Simulation summary

* diamond cubic elemental silicon, substitutional sulfur neighboring substitutional bismuth (SSi–BiSi), charge 0, spin 1/2, about Cs symmetry, nucleus: S with 3 Si at 2.30 to 2.33 Å, part of the defect, 2.33 Å from the atom with the most spin: DFT-HSE06 (remark: probably depends on the cell's size; the isotropic part lacks core polarization) ³³S A-tensor eigenvalue with the smallest absolute value 149 MHz, ³³S HFC tensor principal component (intermediate in magnitude) 150 MHz, ³³S principal hyperfine coupling constant of largest magnitude 159 MHz